Compound  Space group  Functional  c44 [GPa]  Isotropic Poisson ratio (VRH)  v_L (polycrystal) [km s⁻¹]  Isotropic aggregate V_S [km s⁻¹]  θ_D from the mean sound velocity [K]
trigonal In3P2As  No. 164  PET-MAD-S 1.6 (machine-learned potential)  46.20  0.268  4.488  2.527  301.1
rhombohedral Cd2Zn3S2Se3  No. 160  Stillinger-Weber (force field)  31.42  0.282  4.706  2.593  300.3
YScAg2Ge2  P3m1  SevenNet-l3i5 (machine-learned potential)  38.35  0.322  4.434  2.271  277.7
tetragonal LiIn3As2Te2  No. 115  PET-OMat-S (machine-learned potential)  17.23  0.289  3.306  1.802  189.1